A surface Cu atom (bonded to O, and to N of the adsorbate; 0.4 Å below the adsorbate-free surface's top heavy atom; one of 2 alike) beside intact adsorbed HfCp(NMe2)3 on bare Cu₂O(111) surface (coverage 0.81 per nm²) was studied in HSE06 ΔSCF on r²SCAN+rVV10 geometries (remark: its lab check passed, but had no case like this; another termination may be more stable; the surface is metastable, as it has a lower form; partly dissociated, with a bond stretched by over 18%; less sure for a transition metal in a compound), where its Cu 2p3/2 chemical shift referenced to the substrate's own Cu 2p3/2 line equals 0.21 eV.
Within PBEsol ΔSCF on r²SCAN+rVV10 geometries, a Cu atom (in C8H17Cu2N2; bonded to N and Cu, and to O of the surface; one of 2 alike) of the adsorbed product of the step O-H* + [Cu(iPr-amd)]2 → O-Cu2(iPr-amd)* + HiPr-amd (iPr-amd = N,N'-diisopropylacetamidinato) on hydroxylated α-Al2O3(0001), with 15.3 bridging OH per nm² (coverage 0.73 per nm²) (remark: not checked against measurements; the product may have lower forms; less sure for a transition metal in a compound) is found to have a core-level Cu 2p3/2 binding-energy shift (relative to Cu bonded to 2 N in gaseous [Cu(iPr-amd)]2) of -0.93 eV.